| formula | symmetry | theory | remark | formation energy referenced to the Cmmm phases of MgCd₃O₄ and MgCu₃O₄ [meV/atom] |
|---|---|---|---|---|
| ordered Mg₀.₅Cd₀.₅CuO₂ | Cmmm, no. 65 | LDA | doubtful: it includes the strain energy of another functional's geometry | 28.37 |
| CuCd₂MgO₄ | Cmmm, no. 65 | TPSS | doubtful: it includes the strain energy of another functional's geometry | 59.20 |